Crystal, Functional, Remark, Transition-state energy relative to the separately adsorbed reactants [eV]
reaction RhCp(CO)2* + O* → Rh(cyclo[CCHCHCHCH])(CO)2* + OH* on Rh(100), optB88-vdW//rev-vdW-DF2, "the same calculation in rev-vdW-DF2 missed its lab check; an adsorbate's ring lies on the surface, and has nearly left its metal", 1.20